Calculated properties

Formula & System & Method & Remark & Standard Gibbs free energy change at 25 °C [kJ mol⁻¹] \\
\hline
aqueous conversion of [Y(H3SiO4)2(H2O)6]⁺ (dodecahedral, singlet, ligand bound by 2 O, protonated at O ×6) to [Y(H3SiO4)2(H2O)5]⁺ (pentagonal bipyramidal, singlet, ligand bound by 2 O, protonated at O ×6) & balanced by liquid water; ligand, in any protonation state: silicate & LC-ωPBE-D3(BJ)/SMD//B3LYP-D4 with no outer waters & not checked against measurements & -4.5 \\
aqueous conversion of [B(C2H3O2)2(OH)(H2O)] (tetrahedral, singlet, ligand bound by 2 carboxyl O) to [B(C2H3O2)2(OH)] (trigonal planar, singlet, ligand bound by 2 carboxyl O) & balanced by liquid water; ligand, in any protonation state: acetate & PBE0-D3(BJ)/SMD//B3LYP-D4 with no outer waters & not checked against measurements & 8.8 \\
the aqueous conversion of [MoO(C2H4NO2)(OH)2(H2O)] (distorted octahedral, doublet, ligand bound by 1 amine N and 1 carboxyl O) to [MoO(C2H5NO2)(OH)3] (trigonal bipyramidal, doublet, ligand bound by 1 carboxyl O, protonated at amine N) & balanced by liquid water; ligand, in any protonation state: glycinate & PBE0-D3(BJ)/SMD//B3LYP-D4 with no outer waters & not checked against measurements & -5.5 \\
aqueous conversion of [Sn(C5H7O2)(OH)(H2O)] (distorted seesaw, singlet, ligand bound by 2 carbonyl O) to [Sn(C5H7O2)(OH)] (trigonal pyramidal, singlet, ligand bound by 2 carbonyl O) & balanced by liquid water; ligand, in any protonation state: acetylacetonate & ωB97M-V/SMD//B3LYP-D4 with no outer waters & not checked against measurements & -9.8 \\
the aqueous conversion of [Ce(H2P2O7)(H2O)7]⁺ (capped square antiprismatic, doublet, ligand bound by 2 phosphoryl O, protonated at phosphoryl O ×2) to [Ce(H2P2O7)(H2O)6]⁺ (square antiprismatic, doublet, ligand bound by 2 phosphoryl O, protonated at phosphoryl O ×2) & balanced by liquid water; ligand, in any protonation state: pyrophosphate & LC-ωPBE-D3(BJ)/SMD//B3LYP-D4 with no outer waters & not checked against measurements & -5.4 \\
the aqueous conversion of [Hf(C2O4)2(OH)2(H2O)]²⁻ (pentagonal bipyramidal, singlet, ligand bound by 4 carboxyl O) to [Hf(C2O4)2(OH)2(H2O)2]²⁻ (dodecahedral, singlet, ligand bound by 4 carboxyl O) & balanced by liquid water; ligand, in any protonation state: oxalate & LC-ωPBE-D3(BJ)/SMD//B3LYP-D4 with no outer waters & not checked against measurements & 32.0 \\
the aqueous conversion of [Hf(C6H5O3)(OH)3(H2O)] (distorted octahedral, singlet, ligand bound by 1 carbonyl O and 1 phenolic O) to [Hf(C6H5O3)(OH)3(H2O)2] (pentagonal bipyramidal, singlet, ligand bound by 1 carbonyl O and 1 phenolic O) & balanced by liquid water; ligand, in any protonation state: maltolate & PBE0-D3(BJ)/SMD//B3LYP-D4 with no outer waters & not checked against measurements & 31.0 \\
the aqueous conversion of [Ce(C6H5O7)(OH)(H2O)4]⁻ (distorted dodecahedral, doublet, ligand bound by 1 alcohol OH and 2 carboxyl O, protonated at coordinated alcohol O) to [Ce(C6H5O7)(OH)(H2O)3]⁻ (pentagonal bipyramidal, doublet, ligand bound by 1 alcohol OH and 2 carboxyl O, protonated at coordinated alcohol O) & balanced by liquid water; ligand, in any protonation state: citrate & PBE0-D3(BJ)/SMD//B3LYP-D4 with no outer waters & not checked against measurements & -10.0 \\
aqueous conversion of [Fe(C10H12N2O8)]²⁻ (distorted octahedral, quintet, ligand bound by 2 amine N and 4 carboxyl O) to [Fe(C10H12N2O8)(H2O)]²⁻ (octahedral, quintet, ligand bound by 2 amine N and 3 carboxyl O) & balanced by liquid water; ligand, in any protonation state: ethylenediaminetetraacetate & LC-ωPBE-D3(BJ)/SMD//B3LYP-D4 with no outer waters & not checked against measurements & 23.5 \\
aqueous conversion of [Ce(C10H13N2O8)(H2O)2] (distorted dodecahedral, doublet, ligand bound by 2 amine N and 4 carboxyl O, protonated at carboxyl O) to [Ce(C10H13N2O8)] (octahedral, doublet, ligand bound by 2 amine N and 4 carboxyl O, protonated at carboxyl O) & balanced by liquid water; ligand, in any protonation state: ethylenediaminetetraacetate & ωB97M-V/SMD//B3LYP-D4 with no outer waters & not checked against measurements & 17.1 \\
aqueous conversion of [Sn(C2H3O2)(OH)4(H2O)]⁻ (octahedral, singlet, ligand bound by 1 carboxyl O) to [Sn(C2H3O2)(OH)4]⁻ (octahedral, singlet, ligand bound by 2 carboxyl O) & balanced by liquid water; ligand, in any protonation state: acetate & PBE0-D3(BJ)/SMD//B3LYP-D4 with no outer waters & not checked against measurements & -8.8 \\
aqueous conversion of [Ce(C2H3O2)2(H2O)6]²⁺ (bicapped square antiprismatic, singlet, ligand bound by 4 carboxyl O) to [Ce(C2H3O2)2(H2O)5]²⁺ (capped square antiprismatic, singlet, ligand bound by 4 carboxyl O) & balanced by liquid water; ligand, in any protonation state: acetate & r²SCAN-D4/SMD//B3LYP-D4 with no outer waters & not checked against measurements & -1.8 \\
aqueous conversion of [Co(C2H6NO)(H2O)4]²⁺ (octahedral, singlet, ligand bound by 1 alcohol O and 1 amine N) to [Co(C2H6NO)(H2O)4]²⁺ (octahedral, quintet, ligand bound by 1 alcohol O and 1 amine N) & ligand, in any protonation state: ethanolamine & ωB97M-V/SMD//B3LYP-D4 with no outer waters & not checked against measurements & 31.6 \\
aqueous conversion of [WO2(C3H4O3)(OH)(H2O)]⁻ (distorted octahedral, singlet, ligand bound by 1 alcohol O and 1 carboxyl O) to [WO2(C3H4O3)(OH)]⁻ (trigonal bipyramidal, singlet, ligand bound by 1 alcohol O and 1 carboxyl O) & balanced by liquid water; ligand, in any protonation state: L-lactate & PBE0-D3(BJ)/SMD//B3LYP-D4 with no outer waters & not checked against measurements & -2.4 \\
the aqueous conversion of [Sc(C3H3O4)(H2O)5]²⁺ (pentagonal bipyramidal, singlet, ligand bound by 2 carboxyl O, protonated at carboxyl O) to [Sc(C3H3O4)(H2O)4]²⁺ (octahedral, singlet, ligand bound by 2 carboxyl O, protonated at carboxyl O) & balanced by liquid water; ligand, in any protonation state: malonate & PBE0-D3(BJ)/SMD//B3LYP-D4 with no outer waters & not checked against measurements & 1.3 \\
aqueous conversion of [Mn(H2PO4)(OH)(H2O)4]⁺ (octahedral, quintet, ligand bound by 1 phosphoryl O, protonated at phosphoryl O ×2) to [Mn(HPO4)(H2O)4]⁺ (octahedral, quintet, ligand bound by 2 phosphoryl O, protonated at phosphoryl O) & balanced by liquid water; ligand, in any protonation state: phosphate & PBE0-D3(BJ)/SMD//B3LYP-D4 with no outer waters & not checked against measurements & 6.7 \\